DFT results

TiN(111) capped by 1 ML O in the next-layer N positions, with one in three O bearing H, trimethoxy(propyl)silane adsorbed, 0.93 nm² cell / RPBE//r²SCAN+rVV10 (remark: not checked against measurements; includes a surface proton's move) / energy change on adsorption of the intact molecule (negative if bound) 0.06 eV
amorphous SiO2 with 4.1 OH per nm², MoO2Cl2 adsorbed on a full inhibitor layer of HCOOH (bound by HCOOH + OH* → CHO2* + H2O; 4.1 per nm²), less one molecule per cell,, 1.45 nm² cell / ωB97M-V//r²SCAN+rVV10 (remark: not checked against measurements; one patch of a glass that a learned potential made; the slab has a lower form) / energy change on adsorption of the intact molecule (negative if bound) -1.06 eV
clean ruthenium (0001) surface, tetrakis(dimethylamido)hafnium adsorbed on a full inhibitor layer of 1,2,4-triazole (bound by triazole → C2H3N3*; 3.8 per nm²), less one molecule per cell,, 1.57 nm² cell / optB88-vdW//r²SCAN+rVV10 (remark: not checked against measurements; it binds more strongly between the inhibitors) / energy change on adsorption of the intact molecule (negative if bound) -1.15 eV
amorphous TiO2 with 4.1 OH per nm², tetrakis(dimethylamido)hafnium adsorbed on a full inhibitor layer of (dimethylamino)trimethylsilane (bound by SiMe3(NMe2) + H* → SiC3H9* + C2H7N; 3.4 per nm²), less one molecule per cell,, 1.46 nm² cell / HSE06-D3(BJ)//r²SCAN+rVV10 (remark: not checked against measurements; one patch of a glass that a learned potential made) / energy change on adsorption of the intact molecule (negative if bound) -0.96 eV